Ag2CdSiTeS3 in Cm / DFT-r2SCAN / mass per unit volume: 4.98 g cm⁻³ / ΔE vs. competing phases: 72 meV/atom / cohesive energy: 3.28 eV per atom
NaSr₂Ga₇ in C222, orthorhombic / DFT-r2SCAN / mass per unit volume: 5.17 g cm⁻³ / ΔE vs. competing phases: 56 meV/atom / cohesive energy: 2.86 eV per atom / DOS at EF: 0.35 per eV per atom
Cu₂PdTe₆ in P3̄1m, trigonal / r2SCAN+rVV10 / mass per unit volume: 7.78 g cm⁻³ / ΔE vs. competing phases: 21 meV/atom / cohesive energy: 3.18 eV per atom / DOS at EF: 0.49 per eV per atom
KAc₅Se₈ in I4̄, tetragonal / r2SCAN+rVV10 / mass per unit volume: 7.25 g cm⁻³ / ΔE vs. competing phases: -28 meV/atom / cohesive energy: 5.30 eV per atom
AgBiW₂O₈ in C2/m, monoclinic / DFT-r2SCAN / mass per unit volume: 8.39 g cm⁻³ / ΔE vs. competing phases: -5 meV/atom / cohesive energy: 5.54 eV per atom
Hg₇Cd₈ReTe₈S₈ in P1, triclinic / r2SCAN+rVV10 / mass per unit volume: 6.74 g cm⁻³
Y36Ir12CO12 in Pmm2, no spin / DFT-r2SCAN / mass per unit volume: 7.72 g cm⁻³ / cohesive energy: 6.17 eV per atom / DOS at EF: 0.60 per eV per atom
Bi₂₄RuTe₂₃Se₂₄ in Cm, monoclinic / r2SCAN+rVV10 / mass per unit volume: 7.23 g cm⁻³ / ΔE vs. competing phases: 103 meV/atom / cohesive energy: 2.88 eV per atom / DOS at EF: 0.16 per eV per atom
URuGa in P6̄2m, hexagonal / DFT-r2SCAN / mass per unit volume: 12.36 g cm⁻³ / ΔE vs. competing phases: -25 meV/atom / cohesive energy: 5.32 eV per atom / DOS at EF: 0.94 per eV per atom
Bi₃(TeO₆)(BO₃) in P6₃, hexagonal / DFT-r2SCAN / mass per unit volume: 7.67 g cm⁻³ / ΔE vs. competing phases: -25 meV/atom / cohesive energy: 4.47 eV per atom
A15 Ta₃Au / r2SCAN+rVV10 / mass per unit volume: 17.54 g cm⁻³ / ΔE vs. competing phases: 53 meV/atom / cohesive energy: 7.28 eV per atom / DOS at EF: 1.47 per eV per atom
Ti₃Ge in Cmcm, orthorhombic, spin-restricted / r2SCAN+rVV10 / mass per unit volume: 5.46 g cm⁻³ / cohesive energy: 5.17 eV per atom / DOS at EF: 0.694 per eV per atom
CdZn₇Ni₈O₁₆ in R3̄m, rhombohedral / r2SCAN+U / mass per unit volume: 6.96 g cm⁻³ / ΔE vs. competing phases: 75 meV/atom
InV2O5 in Cmcm / r2SCAN+U / mass per unit volume: 5.08 g cm⁻³ / ΔE vs. competing phases: 50 meV/atom / DOS at EF: 0.20 per eV per atom
Ag₂CdSn₃Se₈ in R3̄m, rhombohedral / r2SCAN+rVV10 / mass per unit volume: 6.06 g cm⁻³ / cohesive energy: 3.23 eV per atom / DOS at EF: 0.005 per eV per atom
Sc8Co8Ga39 in I4/mmm, no spin / DFT-r2SCAN / mass per unit volume: 6.72 g cm⁻³ / cohesive energy: 3.71 eV per atom / DOS at EF: 0.271 per eV per atom
ScCu₄Al in Cmmm, orthorhombic / DFT-r2SCAN / mass per unit volume: 6.38 g cm⁻³ / ΔE vs. competing phases: 29 meV/atom / cohesive energy: 4.15 eV per atom / DOS at EF: 0.50 per eV per atom
Tm₁₁Rh₄In₉ in Cmmm, orthorhombic / DFT-r2SCAN / mass per unit volume: 9.86 g cm⁻³ / ΔE vs. competing phases: -61 meV/atom / DOS at EF: 0.46 per eV per atom
SrMg3In2 in P6/mmm / r2SCAN+rVV10 / mass per unit volume: 4.01 g cm⁻³ / ΔE vs. competing phases: 65 meV/atom / cohesive energy: 2.36 eV per atom / DOS at EF: 0.41 per eV per atom
U₂O₂Te in I4/mmm, tetragonal / DFT-r2SCAN / mass per unit volume: 10.30 g cm⁻³ / ΔE vs. competing phases: -68 meV/atom / cohesive energy: 6.47 eV per atom
Cs2Cu2TiSe4 in P42/mcm / r2SCAN+rVV10 / mass per unit volume: 5.20 g cm⁻³ / ΔE vs. competing phases: -61 meV/atom / cohesive energy: 3.98 eV per atom
ilmenite-type ZnMnO₃ / r2SCAN+U / mass per unit volume: 5.72 g cm⁻³ / ΔE vs. competing phases: 8 meV/atom
Ti₂MoB₆ in P6/mmm, hexagonal / DFT-r2SCAN / mass per unit volume: 5.55 g cm⁻³ / ΔE vs. competing phases: 32 meV/atom / cohesive energy: 6.65 eV per atom / DOS at EF: 0.30 per eV per atom
wurtzite ZnS / r2SCAN+rVV10 / mass per unit volume: 4.18 g cm⁻³ / ΔE vs. competing phases: -568 meV/atom / cohesive energy: 3.34 eV per atom; vs measured: density = 4.09 g/cm³ (wurtzite 2H, X-ray density); ZnS (β, F-43m): cohesive energy = 3.17 eV per atom (298 K)
scheelite-type SrCrO₄ / DFT-r2SCAN / mass per unit volume: 4.07 g cm⁻³ / ΔE vs. competing phases: 14 meV/atom / cohesive energy: 5.30 eV per atom; vs measured: SrCrO4 (monoclinic, P21/c): density = 3.895 g/cm³ (288 K)
Sc3InS6 in C2/c / DFT-r2SCAN / mass per unit volume: 3.37 g cm⁻³ / cohesive energy: 5.02 eV per atom
BaPt₂Ga₂ in P2₁/c, monoclinic / DFT-r2SCAN / mass per unit volume: 9.67 g cm⁻³ / ΔE vs. competing phases: -57 meV/atom / cohesive energy: 4.74 eV per atom / DOS at EF: 0.38 per eV per atom
HfNiBi in F4̄3m, cubic / r2SCAN+rVV10 / mass per unit volume: 12.51 g cm⁻³ / ΔE vs. competing phases: 142 meV/atom / cohesive energy: 4.97 eV per atom / DOS at EF: 0.55 per eV per atom
CoBe₃ in I4/mmm, tetragonal / DFT-r2SCAN / mass per unit volume: 4.29 g cm⁻³ / ΔE vs. competing phases: -42 meV/atom / cohesive energy: 4.25 eV per atom / DOS at EF: 0.10 per eV per atom
Sr3SbBO3 in P63/mmc / r2SCAN+rVV10 / mass per unit volume: 4.41 g cm⁻³ / ΔE vs. competing phases: -52 meV/atom / cohesive energy: 5.55 eV per atom
beta-K2SO4-type Ba₂SiO₄ / DFT-r2SCAN / mass per unit volume: 5.44 g cm⁻³ / ΔE vs. competing phases: -76 meV/atom / cohesive energy: 6.14 eV per atom; vs measured: density = 5.4 g/cm³
KWBr6 in Cm / DFT-r2SCAN / mass per unit volume: 4.14 g cm⁻³ / ΔE vs. competing phases: 17 meV/atom / cohesive energy: 3.03 eV per atom